Simulation summary

ScInGaAlAs₄ in Pm | r2SCAN meta-GGA | distance from gallium to the closest atom in its first coordination shell 2.471 Å | d_max from Ga to its first coordination shell 2.490 Å
ordered In₀.₂₅Al₀.₆₂₅Ga₀.₁₂₅Te₀.₅S₀.₅ in Cm | HSE06+D3 | distance from gallium to the closest atom in its first coordination shell 2.443 Å | d_max from Ga to its first coordination shell 2.508 Å
ordered In₀.₄Ga₀.₆P₀.₈As₀.₂ in Cm | HSE06 hybrid DFT | distance from gallium to the closest atom in its first coordination shell 2.360 Å | d_max from Ga to its first coordination shell 2.448 Å
AuCu2GaS4 in I-42m, +2% biaxial strain in the (001) plane | r2SCAN meta-GGA (remark: doubtful: two programs disagree under PBEsol) | distance from gallium to the closest atom in its first coordination shell 2.288 Å | d_max from Ga to its first coordination shell 2.288 Å
ordered In₀.₂₅Ga₀.₂₅Al₀.₅P₀.₅Sb₀.₂₅As₀.₂₅ in Cm | r2SCAN meta-GGA | distance from gallium to the closest atom in its first coordination shell 2.448 Å | d_max from Ga to its first coordination shell 2.584 Å
GaSF in P3m1, under 1 GPa | HSE06+D3 (remark: doubtful: two programs disagree under rVV10) | distance from gallium to the closest atom in its first coordination shell 1.760 Å | d_max from Ga to its first coordination shell 1.760 Å
AgCu₂GaS₄ in Pmn2₁, ε_[001] = -3%, uniaxial | r2SCAN meta-GGA (remark: doubtful: two programs disagree under PBEsol) | distance from gallium to the closest atom in its first coordination shell 2.276 Å | d_max from Ga to its first coordination shell 2.299 Å
Na4AlGaF10 in C2/m | r2SCAN meta-GGA (remark: doubtful: two programs disagree under PBEsol) | distance from gallium to the closest atom in its first coordination shell 1.889 Å | d_max from Ga to its first coordination shell 1.904 Å
In9GaPb2 in P4/mmm, +1.5% biaxial strain in the (010) plane | r2SCAN meta-GGA (remark: doubtful: the k-mesh, or the interpolation on it, may be too coarse) | distance from gallium to the closest atom in its first coordination shell 3.134 Å | d_max from Ga to its first coordination shell 3.585 Å | strain perpendicular to the (010) plane -1.978 %
Ga4N2PAs in Cm | r2SCAN meta-GGA | distance from gallium to the closest atom in its first coordination shell 1.955 Å | d_max from Ga to its first coordination shell 2.388 Å
Ga₄SbBi₃ in R3m, shear strain of +3.38% between the [1-100] and [0001] directions | r2SCAN meta-GGA (remark: doubtful: the differences between the cells may be largely numerical noise or rounding) | distance from gallium to the closest atom in its first coordination shell 2.664 Å | d_max from Ga to its first coordination shell 2.750 Å
gallium antimonate in C2/m | r2SCAN meta-GGA | distance from gallium to the closest atom in its first coordination shell 1.819 Å | d_max from Ga to its first coordination shell 2.226 Å